DFT results

We ran optB88-vdW//rev-vdW-DF2 on the reaction HCOOH* → HCO* + OH* on Rh(111) precovered with 6.0 CO per nm² (1.01 nm² cell) (remark: the same calculation in rev-vdW-DF2 missed its lab check on clean surfaces' barriers; the barrier may be too high, as the path starts above the reactants' lowest state) and found that its activation energy from the adsorbed reactant is 0.73 eV and its reverse barrier referenced to the products adsorbed separately is 0.53 eV.